MnBr2 in #147 | r2SCANh | net moment: 1.19 μB/atom